First-principles data

crystal	symmetry	case	method	result
MgSc4AgZn2	R-3m, No. 166	-	r²SCAN+SOC	N(E) within ~0.2 eV of EF 0.720 states/eV per atom
LaScPt2Ge2	P-3m1, No. 164	(10-10) facet, 3.8 Å film	PET-OMat-S (machine-learned potential)	E_surf 1.5 J m-2
PdPb2	I4/mcm, No. 140	(100) facet, 10.3 Å film	rev-vdW-DF2	work function 4.0 eV
Zr3VTe8	R-3m, No. 166	2D sheet, 2 layers	r2SCAN	work function 5.3 eV